Simulation summary

Q: What does r²SCAN give for Sc5Ga2C3 (R-3m, #166) (remark: doubtful: it includes the strain energy of another functional's geometry)?
A: The formation energy is -0.6 eV/atom.